{"formula": "monoclinic K₆Br₅Cl", "sg": "C2/m, No. 12", "xc": "r2SCAN+rVV10", "K 3p orbital occupancy per atom": 6.0, "DOS-weighted average of E − E_VBM over occupied K 3p states [eV]": -11.38, "Br 4p orbital occupancy per atom": 5.8, "DOS-weighted average of E − E_VBM over occupied Br 4p states [eV]": -0.47, "Cl 3p orbital occupancy per atom": 5.8, "DOS-weighted average of E − E_VBM over occupied Cl 3p states [eV]": -0.90}
{"formula": "orthorhombic La₃SbN", "sg": "Cmmm, No. 65", "xc": "r2SCAN+rVV10", "Fermi-level DOS projected onto La 5d orbitals (per eV per La atom)": 0.77, "Fermi-level DOS projected onto La 4f orbitals (per eV per La atom)": 0.11, "Fermi-level DOS projected onto Sb 5s orbitals (per eV per Sb atom)": 0.008, "Fermi-level DOS projected onto Sb 5p orbitals (per eV per Sb atom)": 0.14, "Fermi-level DOS projected onto N 2p orbitals (per eV per N atom)": 0.049}
{"formula": "monoclinic Tl₃LaEr₂Te₆", "sg": "C2/m, No. 12", "xc": "r2SCAN+rVV10", "average volume per atom [Å³ per atom]": 34.7}
{"formula": "monoclinic Li₂RhCl₆", "sg": "P2₁/c, No. 14", "xc": "r2SCAN", "m_h* (∥ b) [m₀]": 2.9, "valence-band hole effective mass at an angle of 2° to a [m₀]": 18}
{"formula": "hexagonal La₂Ru₃Al", "sg": "P6₃/mmc, No. 194", "xc": "r2SCAN", "ε_2^inter(0.5 eV)": 82, "ε_2^inter(0.75 eV)": 61, "ε_2^inter(1 eV)": 55, "ε_2^inter(1.25 eV)": 47, "ε_2^inter(1.5 eV)": 34, "ε_2^inter(2 eV)": 27}
{"formula": "monoclinic YAlSe₃", "sg": "Pm, No. 6", "xc": "r2SCAN+rVV10", "average volume per atom [Å³ per atom]": 28.0}
{"formula": "monoclinic Y₃Pt₄Al₂", "sg": "C2/m, No. 12", "xc": "r2SCAN", "reflectance at a wavelength of 450 nm [%]": 44, "reflectance at a wavelength of 550 nm [%]": 45, "reflectance at a wavelength of 633 nm [%]": 56, "reflectance at a wavelength of 650 nm [%]": 57}
{"formula": "tetragonal MgRu₂Sb₂", "sg": "I4/mmm, No. 139", "xc": "r2SCAN", "density of states at the Fermi energy including spin-orbit interaction [per eV per atom]": 0.37}
{"formula": "rhombohedral Hf₃Pd₄", "sg": "R-3, No. 148", "xc": "r2SCAN", "density of states at the Fermi energy including spin-orbit interaction [per eV per atom]": 0.54}
{"formula": "monoclinic HfZrMnSi₂", "sg": "C2/m, No. 12", "xc": "r2SCAN", "shear elastic modulus [GPa]": 96.3, "elastic modulus (E) [GPa]": 234, "Poisson ratio (ν)": 0.22, "density [g/cc]": 7.68, "bulk modulus [GPa]": 137, "universal anisotropy factor A_U": 0.28}
{"formula": "Rb2LiBP2", "sg": "C2/m", "xc": "r2SCAN+rVV10 shifted to the HSE06 gap", "index of refraction along b at a wavelength of 589 nm": 2.12, "n(589 nm) at 42° from c": 2.64, "589 nm refractive index along an indicatrix axis inclined at 14° to a": 2.80}
{"formula": "Rb3CeSc2Se6", "sg": "C2/m", "xc": "r2SCAN+rVV10", "electron effective mass for density of states calculations [m₀]": 1.2, "effective DOS N_c (T = 300 K) [cm^-3]": 3.1e+19, "energy difference from the first conduction band to the next with the same spin [eV]": 0.15, "energy offset to the CBM of the other spin channel [eV]": 0.04, "m*_DOS,h [m₀]": 21, "effective density of states in the valence band at room temperature [cm^-3]": 2.3e+21}